Computed values

Crystal; Symmetry; Case; Theory; Remark; Result
B2 RuTa; No. 221; at 4.5 GPa; r2SCAN-L; -; "density of states within about 0.2 eV of the Fermi level 1.571 states/eV per atom; mean Fermi velocity 3.375 10⁵ m/s"
H4MnAs3NS6; R3; +0.75% biaxial strain in the (0001) plane; BLYP; -; largest spin moment on one atom 4.461 μB
cubic CaGeSe2; No. 227; -; mBJ; -; mean electron effective mass 0.35 electron masses
Zr3Ru2Si4; C2/m; -; DFT-PBEsol; -; volume 16 Å³ per atom
monoclinic Al3Ga3ScN7; No. 8; -4.5% uniaxial strain along [010]; DFT-r2SCAN; -; "lattice constant a 10.56 Å; lattice constant b 3.034 Å; lattice constant c 9.773 Å; density 4.627 g/cm³; mean distance to the nearest neighbour 1.903 Å; shortest distance from Sc to its first shell of neighbours 2.029 Å"
monoclinic C2ZnN2Se2; No. 14; -; r2SCAN+D3(BJ); -; "density 3.397 g/cm³; mean distance to the nearest neighbour 1.459 Å; lattice constant a 5.482 Å; lattice constant b 3.904 Å; lattice constant c 12.60 Å; β of the conventional cell 92.89 °"
orthorhombic In3RbI4; No. 65; -; rSCAN; doubtful: it includes the strain energy of another functional's geometry; formation energy -0.9 eV per atom
Ga3AlNAs3; R3m; -; LAK; -; density of states within about 0.2 eV of the Fermi level 0.062 states/eV per atom
tetragonal Zr2Pr2O5S2; No. 139; -; DFT-r2SCAN; -; net magnetic moment 0.4 μB per atom
LaYSc2O6; P4/mmm; -; DFT-r2SCAN; -; hole mass (harmonic mean over directions) 0.727 m_e
tetragonal Sn2Rh; No. 140; +1% biaxial strain in the (001) plane; AM05; -; density of states within about 0.2 eV of the Fermi level 0.396 states/eV per atom
Mn2Ge; P-62m; -; MACE-MPA-0 (machine-learned potential); doubtful: it relaxed to a cell whose proportions differ from the given one's by over 8%; bulk modulus 99 GPa